DFT results

MgZnW₂O₈ [#3]
functional: GGA-PBEsol
transverse elastic wave velocity in the polycrystal: 2.908 km/s
elastic Debye temperature θD: 436.4 K

MoFe3 [Pm-3m]
functional: r²SCAN
remark: doubtful
incompressibility: 214 GPa

HfS [#194]
functional: r2SCAN+SOC
calculated band gap: 0.0 eV

La₂Pt₂CuAuZn₄ [#115]
functional: mBEEF
near-Fermi-level density of states (DOS, window half-width ≈ 0.2 eV): 0.534 states/eV per atom